[r2SCAN+rVV10//rev-vdW-DF2] breakdown of Mo(CO)6 already adsorbed on molybdenum (321) into Mo(CO)5* and CO* (remark: the same calculation in rev-vdW-DF2 missed its lab check; the top lies below the separated reactants or products): barrier height from the adsorbed reactant to the transition state = -0.01 eV, transition-state energy relative to the gas-phase reactant = -5.97 eV
[optB88-vdW//rev-vdW-DF2] reaction Ru(Me-amd)2(CO)2* → Ru(CH3NC(CH3)NCH2)(Me-amd)(CO)2* + H* on Ru(10-15) precovered with 11.8 H per nm², 1.69 nm² cell, Me-amd: N,N'-dimethylacetamidinate (remark: the same calculation in rev-vdW-DF2 missed its lab check on clean surfaces' barriers; an adsorbed state may be short-lived): barrier height from the adsorbed reactant to the transition state = 0.94 eV
[optB88-vdW//rev-vdW-DF2] *CH3OH → *CH2OH + *H on CH2CHCH2*-precovered Ir(211), 1.8 CH2CHCH2* nm⁻², slab cell with a surface area of 1.09 nm² (remark: the same calculation in rev-vdW-DF2 missed its lab check on clean surfaces' barriers): barrier height from the adsorbed reactant to the transition state = 0.61 eV, E_TS − E(separately adsorbed products) = 1.29 eV, coverage-induced shift of the transition-state energy from its clean-surface value, both relative to the gas phase = 0.20 eV
[rev-vdW-DF2] the reaction Rh(Me-amd)(CO)2* → Rh(CH3NC(CH3)NCH2)(CO)2* + H* on Rh(111) precovered with 23.5 B per nm², 1.57 nm² cell, Me-amd: N,N'-dimethylacetamidinate (remark: this method missed its lab check on clean surfaces' barriers; the surface itself rearranges; an adsorbed state may be short-lived; the layer has a lower arrangement that the search missed; the search may have missed a lower arrangement of the layer): barrier height from the adsorbed reactant to the transition state = 0.40 eV